Computed values

compound  system  method  remark  interaction energy ΔE_int at 0.05 Å [eV]  interaction energy ΔE_int at 0.07 Å [eV]  interaction energy ΔE_int at 0.1 Å [eV]  interaction energy ΔE_int at 0.125 Å [eV]  interaction energy ΔE_int at 0.15 Å [eV]  interaction energy ΔE_int at 0.2 Å [eV]
isolated H⁰–Cd⁰ atom pair  lowest-energy state found, with respect to the isolated atoms  scalar-relativistic MP2  not checked against measurements  9011.7  5628.8  3274.5  2262.2  1643.7  971.8